DFT results

Crystal, Space group, Case, Method, Electron band mass [mₑ]
KAg2PS4, "I-42m, tetragonal", at a pressure of 2 GPa, r2SCAN+D3(BJ), 0.26